First-principles data

compound  symmetry  system  method  remark  result
Y₃RhGa₃Sn₂  -  (101̄0) slab, ~12 Å thick, indexed on the ordered crystal's axes, outermost Sn replaced by Si  HSE  -  density of states within about 0.2 eV of the Fermi level 0.266 states/eV per atom
(100) SrMnGe surface  P4/nmm  9.9 Å thick layer  EV93  -  density of states within about 0.2 eV of the Fermi level 0.545 states/eV per atom; spin polarisation near the Fermi level -13.37 %; largest spin moment on one atom 2.754 μB
MgLaAgSi₂  I4̄m2  -  TM  -  density of states within about 0.2 eV of the Fermi level 0.475 states/eV per atom
BaTiRhP2  I-4m2  (100) surface, 3.9 Å film  r²SCAN  -  density of states within about 0.2 eV of the Fermi level 0.657 states/eV per atom
Ir₂Rh  -  (001) slab, ~11 Å thick, outermost Rh replaced by Ag  HSEsol  -  density of states within about 0.2 eV of the Fermi level 0.883 states/eV per atom
PdNi4  -  (110) film, about 8 Å thick ({210} on the underlying cubic axes), with Co for the outermost Ni  HSE  -  density of states within about 0.2 eV of the Fermi level 0.287 states/eV per atom; spin polarisation near the Fermi level -24.14 %; largest spin moment on one atom 2.129 μB
LaAu  -  (001) slab, ~9 Å thick, outermost Au replaced by Cu  r²SCAN  -  density of states within about 0.2 eV of the Fermi level 0.918 states/eV per atom
(001) MgPd₂ surface  Pnma  12.2 Å thick layer  r²SCAN  doubtful  density of states within about 0.2 eV of the Fermi level 0.447 states/eV per atom